According to HSE, Sn-site Pt in cassiterite (SnO$_{2}$) (lowest-energy configuration for each charge state) (remark: the supercell may bias an open shell's anisotropy; not checked against measurements) has a dE_f/dε_∥ ((001) biaxial strain, tension positive, charge state +1, E$_{F}$ = E$_{VBM}$) of 112 meV/% and a strain sensitivity of the charged-state formation energy at the VBM, q = +1, uniaxial tensile stress along [100], signed per unit tensile strain of 23 meV/%.

According to HSE, a defect pair of Ga-site Sn and Ga-site Mg in beta-Ga$_{2}$O$_{3}$ in C2/m (lowest-energy configuration for each charge state) (remark: the supercell may bias an open shell's anisotropy; not checked against measurements) has a dE_f/dε_∥ ((001) biaxial strain, tension positive, charge state +1, E$_{F}$ = E$_{VBM}$) of -155 meV/% and a strain sensitivity of the charged-state formation energy at the VBM, q = +1, uniaxial tensile stress along [100], signed per unit tensile strain of -32 meV/%.

At the HSE level, Fe on Y's site in cubic Y2O3 in Ia-3 (in its lowest form at each charge) (remark: the supercell may bias an open shell's anisotropy; not checked against measurements) shows a lower bound over defect orientations of the formation energy change per unit tensile biaxial strain in the (001) plane, charge +1, Fermi level at VBM of 96 meV/%, a biaxial strain coefficient of the defect formation energy ((001) plane, tensile positive), highest value over all orientations, charge state +1, Fermi energy at the valence-band edge of 165 meV/%, a lowest slope of formation energy vs. tensile strain among defect orientations, uniaxial stress along [110], charge +1, Fermi level at the valence band maximum of 16 meV/% and a max. dE_f/dε over orientations (uniaxial stress ∥ [110], tensile ε > 0, q = +1, E$_{F}$ = E$_{VBM}$) of 117 meV/%.

At the HSE level, a defect pair of Hf-site Sr and O-site N in monoclinic HfO$_{2}$ (lowest-energy configuration for each charge state) (remark: the supercell may bias an open shell's anisotropy; not checked against measurements) shows a dE_f/dε_∥ ((001) biaxial strain, tension positive, charge state +2, E$_{F}$ = E$_{VBM}$) of -201 meV/% and a strain sensitivity of the charged-state formation energy at the VBM, q = +2, uniaxial tensile stress along [100], signed per unit tensile strain of -29 meV/%.

According to HSE, a defect pair of O-site N and La-site Ca in rhombohedral LaAlO$_{3}$ (lowest-energy configuration for each charge state) (remark: rough, as the host's stress is far from linear; the supercell may bias an open shell's anisotropy; depends on the cell's size; not checked against measurements) has a dE_f/dε_∥ ((001) biaxial strain, tension positive, charge state +3, E$_{F}$ = E$_{VBM}$) of -44 meV/%, a lowest slope of formation energy vs. tensile strain among defect orientations, uniaxial stress along [100], charge +3, Fermi level at the valence band maximum of -49 meV/% and a max. dE_f/dε over orientations (uniaxial stress ∥ [100], tensile ε > 0, q = +3, E$_{F}$ = E$_{VBM}$) of 25 meV/%.

According to HSE, a defect pair of In-site Zn and In-site Mo in bixbyite In$_{2}$O$_{3}$ (lowest-energy configuration for each charge state) (remark: the supercell may bias an open shell's anisotropy; not checked against measurements) has a lower bound over defect orientations of the formation energy change per unit tensile biaxial strain in the (001) plane, charge +1, Fermi level at VBM of 50 meV/%, a biaxial strain coefficient of the defect formation energy ((001) plane, tensile positive), highest value over all orientations, charge state +1, Fermi energy at the valence-band edge of 78 meV/%, a lowest slope of formation energy vs. tensile strain among defect orientations, uniaxial stress along [110], charge +1, Fermi level at the valence band maximum of 6 meV/% and a max. dE_f/dε over orientations (uniaxial stress ∥ [110], tensile ε > 0, q = +1, E$_{F}$ = E$_{VBM}$) of 37 meV/%.

According to DD-r2SCAN, a defect pair of Al-site Zr and Al-site La in α-Al$_{2}$O$_{3}$ in R$\bar{3}$c (lowest-energy configuration for each charge state) (remark: the supercell may bias an open shell's anisotropy; not checked against measurements) has a dE_f/dε for biaxial strain in the (001) plane, tension positive, q = 0 of -1090 meV/% and a dE_f/dε (uniaxial stress ∥ [100], tensile ε > 0, q = 0) of -385 meV/%.

At the DD-r2SCAN level, a defect pair of Hf-site Y and Si-site B in hafnon (HfSiO$_{4}$) (lowest-energy configuration for each charge state) (remark: the supercell may bias an open shell's anisotropy; not checked against measurements) shows a dE_f/dε_∥ ((001) biaxial strain, tension positive, charge state -1, E$_{F}$ = E$_{VBM}$) of -54 meV/%, a lowest slope of formation energy vs. tensile strain among defect orientations, uniaxial stress along [100], charge -1, Fermi level at the valence band maximum of -31 meV/% and a max. dE_f/dε over orientations (uniaxial stress ∥ [100], tensile ε > 0, q = -1, E$_{F}$ = E$_{VBM}$) of -20 meV/%.

At the HSEsol level, a vacancy of Si next to interstitial H in alpha-quartz SiO2 in P3221 (in its lowest form at each charge) (remark: the supercell may bias an open shell's anisotropy; depends on the cell's size; not checked against measurements) shows a dE_f/dε for biaxial strain in the (001) plane, tension positive, q = 0 of -67 meV/%, a lowest slope of formation energy vs. tensile strain among defect orientations, uniaxial stress along [100], charge 0 of -69 meV/% and a rate of change of the formation energy with uniaxial-stress tensile strain along [100], q = 0, highest value over orientations of 42 meV/%.

At the HSEsol level, a defect pair of Cu-site Zn and Cu-site Na in cuprite (Cu$_{2}$O) (lowest-energy configuration for each charge state) (remark: the supercell may bias an open shell's anisotropy; not checked against measurements) shows a lower bound over defect orientations of the formation energy change per unit tensile biaxial strain in the (001) plane, defect charge 0 of -14 meV/%, a largest (most positive or least negative) strain derivative of the formation energy among defect orientations, (001) biaxial tension, q = 0 of -12 meV/%, a lowest slope of formation energy vs. tensile strain among defect orientations, uniaxial stress along [110], charge 0 of -12 meV/% and a rate of change of the formation energy with uniaxial-stress tensile strain along [110], q = 0, highest value over orientations of 1 meV/%.

At the HSE level, a defect pair of antisite N on the O sublattice and Si-site B in Si$_{2}$N$_{2}$O in Cmc2$_{1}$ (lowest-energy configuration for each charge state) (remark: the supercell may bias an open shell's anisotropy; not checked against measurements) shows a dE_f/dε_∥ ((001) biaxial strain, tension positive, charge state +1, E$_{F}$ = E$_{VBM}$) of -7 meV/% and a strain sensitivity of the charged-state formation energy at the VBM, q = +1, uniaxial tensile stress along [100], signed per unit tensile strain of 12 meV/%.

At the r²SCAN level, a defect pair of Hf-site W and O-site N in ordered Hf$_{0.5}$Zr$_{0.5}$O$_{2}$ in Pc (ordered phase of the alloy, minimum-energy defect configuration at each q) (remark: the supercell may bias an open shell's anisotropy; not checked against measurements) shows a dE_f/dε_∥ ((001) biaxial strain, tension positive, charge state -1, E$_{F}$ = E$_{VBM}$) of 11 meV/% and a strain sensitivity of the charged-state formation energy at the VBM, q = -1, uniaxial tensile stress along [100], signed per unit tensile strain of 34 meV/%.

According to r²SCAN, a defect pair of O-site F and Sc-site Al in cubic Sc$_{2}$O$_{3}$ (lowest-energy configuration for each charge state) (remark: the supercell may bias an open shell's anisotropy; not checked against measurements) has a lower bound over defect orientations of the formation energy change per unit tensile biaxial strain in the (001) plane, defect charge 0 of 57 meV/%, a largest (most positive or least negative) strain derivative of the formation energy among defect orientations, (001) biaxial tension, q = 0 of 76 meV/%, a lowest slope of formation energy vs. tensile strain among defect orientations, uniaxial stress along [110], charge 0 of 10 meV/% and a rate of change of the formation energy with uniaxial-stress tensile strain along [110], q = 0, highest value over orientations of 48 meV/%.

According to HSE, a defect pair of Mg-site Ti and Mg-site Na in MgO (lowest-energy configuration for each charge state) (remark: the supercell may bias an open shell's anisotropy; not checked against measurements) has a lower bound over defect orientations of the formation energy change per unit tensile biaxial strain in the (001) plane, charge -1, Fermi level at VBM of -142 meV/%, a biaxial strain coefficient of the defect formation energy ((001) plane, tensile positive), highest value over all orientations, charge state -1, Fermi energy at the valence-band edge of -104 meV/%, a lowest slope of formation energy vs. tensile strain among defect orientations, uniaxial stress along [110], charge -1, Fermi level at the valence band maximum of -68 meV/% and a max. dE_f/dε over orientations (uniaxial stress ∥ [110], tensile ε > 0, q = -1, E$_{F}$ = E$_{VBM}$) of -47 meV/%.

At the r²SCAN level, a defect pair of Zr-site Mg and O-site Cl in monoclinic ZrO$_{2}$ (lowest-energy configuration for each charge state) (remark: the supercell may bias an open shell's anisotropy; unreliable, as a carrier is only weakly bound; not checked against measurements) shows a dE_f/dε_∥ ((001) biaxial strain, tension positive, charge state -2, E$_{F}$ = E$_{VBM}$) of -189 meV/% and a strain sensitivity of the charged-state formation energy at the VBM, q = -2, uniaxial tensile stress along [100], signed per unit tensile strain of -122 meV/%.